Calculated properties

compound  case  theory  remark  result
aqueous hydrolysis of the Si–O bond in the Al silicate model cluster Si(OH)₃-OAl(OH)₂(H₂O) with the assistance of H₃PO₄  explicit solvation by 3 further H2O, 1 mol dm⁻³ etchant, by an associative mechanism  r2SCAN-D4/SMD//B3LYP-D4  this method missed its lab check; the metal has fewer neighbors than in many solids, so may react far more easily than its film; the metal may hold too few waters; forms with a further bridge, which can be much lower, were left out  maximum Gibbs energy rise from the reactants or any minimum to a later transition state at 25 °C 76.3 kJ mol⁻¹; log10 of the per-bond transition state theory rate in s⁻¹ at 25 °C in 1 M etchant -0.6
Zr–N hydrolysis step in wet etching of surface-oxidized zirconium nitride by aqueous acid (H₃O⁺ on the Zr(OH)₃-NH₂ cluster)  3 additional explicit water molecules, 1 M etchant, hydrolysis  PBE0-D3(BJ)/SMD//B3LYP-D4  this method missed its lab check; the metal has fewer neighbors than in many solids, so may react far more easily than its film; the metal may hold too few waters; ωB97M-V's barriers on metals are below measured ones  maximum Gibbs energy rise from the reactants or any minimum to a later transition state at 25 °C 49.2 kJ mol⁻¹; log10 of the per-bond transition state theory rate in s⁻¹ at 25 °C in 1 M etchant 4.2
water-induced Si–Ge bond scission in aqueous SiH(GeH₃)(SiH₃)-GeH₃ (a molecular model of SiGe)  3 additional explicit water molecules, pure water, associative mechanism  LC-ωPBE-D3(BJ)/SMD//B3LYP-D4  this method missed its lab check; rough, as its top isn't a saddle; ωB97M-V's barriers for Ge and SiGe are far above those from measured etch rates  maximum Gibbs energy rise from the reactants or any minimum to a later transition state at 25 °C 137.0 kJ mol⁻¹; log10 of the reaction rate per bond in 1/s from the Eyring equation for pure water at 25 °C -11.2
the aqueous cleavage of the Si-N bond of Si(OH)2-NH in the ring Si(OH)2NH(SiH2NH) (a cluster model of silicon nitride) by water (helped by H3PO4)  3 further explicit waters, etchant at 1 mol/L, associative path  ωB97M-V/SMD//B3LYP-D4  this method missed its lab check; ωB97M-V's Si-N barriers are far below those from measured etch rates  maximum Gibbs energy rise from the reactants or any minimum to a later transition state at 25 °C 15.5 kJ mol⁻¹; log10 of the per-bond transition state theory rate in s⁻¹ at 25 °C in 1 M etchant 10.1
the aqueous cleavage of the Si-As bond of Si(OH)3-AsH2 (a cluster model of arsenic-doped silicon) by water  3 further explicit waters, in pure water, an alternative to the lowest path found, associative path  ωB97M-V/SMD//B3LYP-D4  this method missed its lab check  maximum Gibbs energy rise from the reactants or any minimum to a later transition state at 25 °C 73.3 kJ mol⁻¹
oxidation of the silicon–hydrogen bond of Si(OH)₃-H with H₂O₂ in aqueous medium  3 more waters included explicitly, 1 mol dm⁻³ etchant, oxidation proceeds stepwise  DLPNO-CCSD(T)/CBS//B3LYP-D4 plus ωB97M-V/SMD solvation  this method missed its lab check  maximum Gibbs energy rise from the reactants or any minimum to a later transition state at 25 °C 126.2 kJ mol⁻¹; log10 of the per-bond transition state theory rate in s⁻¹ at 25 °C in 1 M etchant -9.3
splitting of Si(CH₃)(OH)₂–OH (a cluster mimicking low-k organosilica) at the Si–O bond by H₃PO₄ under aqueous conditions  extra explicit waters: 3, etchant: 1 M, mechanism: associative, path: alternative to the lowest found  ωB97M-V/SMD//B3LYP-D4  this method missed its lab check  maximum Gibbs energy rise from the reactants or any minimum to a later transition state at 25 °C 83.0 kJ mol⁻¹
the aqueous cleavage of the Ge-Sn bond of Ge(OH)3-SnH3 (a cluster model of GeSn) by water  3 further explicit waters, in pure water, associative path  ωB97M-V/SMD//B3LYP-D4  this method missed its lab check  maximum Gibbs energy rise from the reactants or any minimum to a later transition state at 25 °C 136.9 kJ mol⁻¹; log10 of the reaction rate per bond in 1/s from the Eyring equation for pure water at 25 °C -11.2
Ge–Si oxidation reaction between HO₂⁻ and the Ge(SiH₃)(OH)₂–SiH₃ molecular cluster model of SiGe in aqueous solution  2 more waters included explicitly, 1 mol dm⁻³ etchant, oxidation proceeds stepwise  PBE0-D3(BJ)/SMD//B3LYP-D4  this method missed its lab check; another path, with a much lower barrier, may be taken instead; ωB97M-V's barriers for Ge and SiGe are far above those from measured etch rates  maximum Gibbs energy rise from the reactants or any minimum to a later transition state at 25 °C 37.4 kJ mol⁻¹; log10 of the per-bond transition state theory rate in s⁻¹ at 25 °C in 1 M etchant 6.2
the aqueous cleavage of the Si-Si bond of SiH(GeH3)2-SiH3 (a cluster model of SiGe) by HF2⁻  3 further explicit waters, etchant at 1 mol/L, an alternative to the lowest path found, direct path with no adduct  ωB97M-V/C-PCM//B3LYP-D4  this method missed its lab check  maximum Gibbs energy rise from the reactants or any minimum to a later transition state at 25 °C 125.5 kJ mol⁻¹
the aqueous cleavage of the Hf-O bond of Hf(OH)3-OAl(OH)2(H2O) (a cluster model of doped or mixed HfO2) by water  3 further explicit waters, in pure water, hydrolysis  PBE0-D3(BJ)/SMD//B3LYP-D4  this method missed its lab check; the metal has fewer neighbors than in many solids, so may react far more easily than its film; the metal may hold too few waters; ωB97M-V's barriers on metals are below measured ones; forms with a further bridge, which can be much lower, were left out  maximum Gibbs energy rise from the reactants or any minimum to a later transition state at 25 °C 54.3 kJ mol⁻¹; log10 of the reaction rate per bond in 1/s from the Eyring equation for pure water at 25 °C 3.3
the aqueous cleavage of the Ga-P bond of GaCl2(H2O)-PH2 (a cluster model of GaP) by HCl  3 further explicit waters, etchant at 1 mol/L, its parts already together, a path on which the metal first binds the new group  ωB97M-V/C-PCM//B3LYP-D4  this method missed its lab check; the metal has fewer neighbors than in many solids, so may react far more easily than its film; the metal may hold too few waters; ωB97M-V's barriers on metals are below measured ones  maximum Gibbs energy rise from the reactants or any minimum to a later transition state at 25 °C 35.0 kJ mol⁻¹; log10 of the Eyring rate constant per bond (s⁻¹) at 25 °C and 1 M preassociated etchant 6.7
H₃O⁺-assisted cleavage of the Si–O bond by HF in water for the Si(OSiH₃)(OH)₂-OSiH₃ cluster model of SiO₂  3 more waters included explicitly, 1 mol dm⁻³ etchant with its components already associated, proceeds associatively  r2SCAN-D4/SMD//B3LYP-D4  this method missed its lab check  maximum Gibbs energy rise from the reactants or any minimum to a later transition state at 25 °C 63.9 kJ mol⁻¹; log10 of the Eyring rate constant per bond (s⁻¹) at 25 °C and 1 M preassociated etchant 1.6
aqueous cleavage of the In-O bond of [In(OH)3-OSi(OH)3]⁻ (a cluster model of a silicate of In) by H2O2 (keeping its O-O bond)  3 additional explicit waters, etchant concentration 1 mol/L, via initial coordination of the entering group to the metal  r2SCAN-D4/SMD//B3LYP-D4  this method missed its lab check; the metal has fewer neighbors than in many solids, so may react far more easily than its film; the metal may hold too few waters; ωB97M-V's barriers on metals are below measured ones; forms with a further bridge, which can be much lower, were left out  maximum Gibbs energy rise from the reactants or any minimum to a later transition state at 25 °C 34.3 kJ mol⁻¹; log10 of the per-bond transition state theory rate in s⁻¹ at 25 °C in 1 M etchant 6.8
aqueous cleavage of the Si-O bond of Si(CH2Cl)(OH)2-OSiH3 (a cluster model of a low-k film or a silane's monolayer) by water (helped by H3PO4)  extra explicit waters: 3, etchant: 1 M, mechanism: associative, path: alternative to the lowest found  ωB97M-V/C-PCM//B3LYP-D4  this method missed its lab check  maximum Gibbs energy rise from the reactants or any minimum to a later transition state at 25 °C 105.6 kJ mol⁻¹
aqueous cleavage of the Zn-O bond of Zn(OH)(H2O)2-OZn(OH)(H2O)2 (a cluster model of an oxide of In, Ga, Zn or Sn, such as IGZO or ITO) by water (helped by NH3)  3 additional explicit water molecules, 1 M etchant, hydrolysis  PBE0-D3(BJ)/SMD//B3LYP-D4  this method missed its lab check; the metal has fewer neighbors than in many solids, so may react far more easily than its film; the metal may hold too few waters; ωB97M-V's barriers on metals are below measured ones; forms with a further bridge, which can be much lower, were left out  Gibbs energy of activation at 25 °C taken as the largest increase from the reactants or any preceding minimum on or off the reaction path 71.4 kJ mol⁻¹; log10 of the per-bond transition state theory rate in s⁻¹ at 25 °C in 1 M etchant 0.3